{"compound": "NbZrO4", "space_group": "P-4m2", "method": "optB86b-vdW", "ΔEf [eV/atom]": -3.12}